formula & symmetry & system & method & remark & result \\
\hline
AsSSe2Tl3 & No. 8 & - & r²SCAN & - & formation energy -0.39 eV/atom \\
CGa6Hf10 & No. 162 & - & PBEsol & - & volume 18.0 Å³/atom \\
Ga2Rh2Sr & No. 139 & neutral gallium vacancy (V(Ga)), 25-atom supercell, elemental reference states & HSE06 & doubtful: it includes the strain energy of another functional's geometry & formation energy 3.02 eV \\
HfO8Ti2W & No. 65 & neutral titanium vacancy (V(Ti)), 24-atom supercell, elemental reference states & HSE06 & doubtful: it includes the strain energy of another functional's geometry & formation energy 3.68 eV \\
UNCl & P4/nmm & - & optB86b-vdW+U & - & largest spin moment on one atom 1.999 μB \\
Bi2O6S(001) & No. 15 & t_film = 15.6 Å & PBEsol & - & theoretical band gap 3.07 eV \\
Zr6CN4O & C2 & - & HSE06 & - & density of states within about 0.4 eV of the Fermi level 0.241 states/eV per atom; energy of mixing from Zr6C5O and Zr6N5O in the C2/m structure -28.80 meV/atom \\
ordered ZrS0.5Se1.5 & No. 31 & atomically thin sheet, 4 layers thick & rVV10 & doubtful & ionization potential 5.59 eV \\
A15 AuV3 & - & - & OFR2 & - & density of states within about 0.4 eV of the Fermi level 1.389 states/eV per atom \\
AlIn4P2Sb3 & No. 1 & neutral phosphorus vacancy (V(P)) (next to 4 In), cell size N_atoms = 30 & rev-vdW-DF2 & - & theoretical gap between filled and empty levels 0.000 eV \\
GeHf2Sb & No. 194 & substitutional gallium impurity at the germanium site (Ga(Ge)), 1 in every 8 substituted & r²SCAN & - & density of states within about 0.4 eV of the Fermi level 0.438 states/eV per atom \\
Ba2Ag6In & P-3m1 & - & HSE06 & - & bulk modulus 42 GPa \\